First-principles data

* CrHgOsZn (space group P4mm), at p = 8 GPa: SevenNet-l3i5 (machine-learned potential) average volume per atom 14.9 A^3/atom